{"formula": "Y4Zr3O12", "sg": "No. 2", "xc": "Boltzmann equation in r2SCAN", "proportion of κ_L due to wave-like phonon tunnelling at 300 K (Boltzmann equation, r2SCAN) [%]": 9.14, "lattice thermal conductivity anisotropy ratio κ_max/κ_min at 300 K (BTE, r2SCAN)": 1.37, "lowest directional κ_L at 300 K (r2SCAN, phonon BTE) [W/mK]": 5.38, "r2SCAN average phonon linewidth-to-frequency ratio at 300 K [%]": 2.1, "BTE-calculated mean phonon thermal conductivity κ_ph at 300 K using the r²SCAN functional [W/mK]": 6.37}